Computed values

Task: estimate the DFT-HSE06 result for Ca2ScAgTe4 [P2/m, monoclinic].
Answer: shear modulus (Hill average) 22.86 GPa, Young's modulus (Hill average) 58.96 GPa, Poisson's ratio (Hill average) 0.289, longitudinal speed of sound in a polycrystal 3.838 km/s, transverse speed of sound in a polycrystal 2.089 km/s and elastic Debye temperature 224.7 K

Task: estimate the DFT-r2SCAN result for Rb2SnBr2Cl4 [I4/mmm, tetragonal].
Answer: mean electronic relative permittivity 2.881 and long-wavelength refractive index (mean over directions) 1.697

Task: estimate the DFT (LDA) result for As substituting for S (next to 4 Ag and 2 Y) in CaYAgS3 [C2/m] (1 in 18) (remark: doubtful: it includes the strain energy of another functional's geometry).
Answer: substitution energy 2.2 eV

Task: estimate the DFT-HSE06 result for InAl2PAs2 [C2/m].
Answer: density of states within about 0.4 eV of the Fermi level 0.283 states/eV per atom

Task: estimate the r2SCAN+rVV10+SOC result for Ba substituting for Sr in Sr2CoPdN [P4/mmm] (1 in 12) (remark: doubtful: it includes the strain energy of another functional's geometry).
Answer: substitution energy 0.2 eV

Task: estimate the DFT-r2SCAN result for the LaNiRuGe2 (100) surface [I-4m2, tetragonal] (8.1 Å thick) (remark: doubtful: the cells may differ in a second way, such as a distortion that only some of them made, so their differences needn't come from the stated change).
Answer: density of states within about 0.2 eV of the Fermi level 0.514 states/eV per atom

Q: What does MACE-MPA-0 (machine-learned potential) give for a neutral Sc-on-Y antisite defect (Sc_Y) (site 3 of 4) in Y4ScSe7 [Cm, monoclinic] (pure-element reservoirs, 36-atom supercell)?
A: The defect formation energy is 0.8 eV.

Q: What does r2SCAN+SOC give for the SrIn2Bi (100) surface [Pmmn, orthorhombic] (9.7 Å thick) (remark: doubtful: it includes the strain energy of another functional's geometry)?
A: The surface energy is 0.4 J/m².

Q: What does DFT-r2SCAN give for the Y7Pd2Se2 (010) surface [Imm2, orthorhombic] (22.7 Å thick)?
A: The surface energy is 1.4 J/m².

Task: estimate the DFT-r2SCAN result for the CuAl2-type dichromium boride (100) surface (7.6 Å thick) (remark: doubtful).
Answer: density of states within about 0.2 eV of the Fermi level 0.631 states/eV per atom, spin polarisation near the Fermi level -2.09 % and largest spin moment on one atom 3.183 μB

Q: What does DFT-r2SCAN give for the WRu3 (100) surface [I4/mmm, tetragonal] (3.8 Å thick)?
A: The density of states within about 0.2 eV of the Fermi level is 1.442 states/eV per atom.

Q: What does DFT-HSE06 give for CaRh2GaSi [P4/nmm]?
A: The density of states within about 0.4 eV of the Fermi level is 0.283 states/eV per atom.

Q: What does DFT-r2SCAN give for a neutral vacancy on the F sublattice (V_F) in copper(III) fluoride (CuF3) [Im-3, cubic] (fluorine-rich, 32 atoms/cell)?
A: The defect formation energy is 1.5 eV.

Task: estimate the HISS result for the (0001) surface of Ag3Te [P63/mmc] (4.7 Å film).
Answer: ionization potential 4.3 eV

Task: estimate the DFT-PBEsol result for RhPtCu4 [P4/mmm, tetragonal].
Answer: lowest optical phonon at the zone centre (negative if imaginary) 81.54 cm⁻¹

Task: estimate the DFT (LDA) result for the (100) surface of Na2ZnSiSe4 [I-4] (6.7 Å film).
Answer: electron affinity 3.6 eV